First-principles data

| Formula | Space group | Theory | Result | experimental value |
|---|---|---|---|---|
| tetragonal Na₂K₂SSe | P4mm, #99 | HSE06+BSE | reflectance at 589 nm 16.20 %; refractive index at 589 nm 2.347 | - |
| orthorhombic ZnSnSe₂ | Pmmn, #59 | LDA | reflectance at 589 nm 49.84 %; refractive index at 589 nm 3.876; refractive index at 193 nm 1.628; extinction coefficient at 193 nm 1.964 | - |
| KCO3 | R-3c | mTASK | reflectance at 589 nm 68.91 %; refractive index at 589 nm 0.202; extinction coefficient at 589 nm 1.072; refractive index at 193 nm 0.609; extinction coefficient at 193 nm 0.207 | KCO3 (P21/c): refractive index 1.506 (single crystal, greatest principal value, immersion) |